formula & functional & remark & Em of the W–vacancy complex on Mo sites, ∥ [001] [eV] & Em of the W–vacancy complex on Mo sites, ∥ [3-50] [eV] & W interstitial/interstitialcy migration energy, [001] direction [eV] \\
\hline
W diffusion along the Σ17 (530)[001] symmetric tilt grain boundary in bcc Mo & PBEsol & the same calculation in r2SCAN missed its lab check & 1.65 & 1.65 & 1.12 \\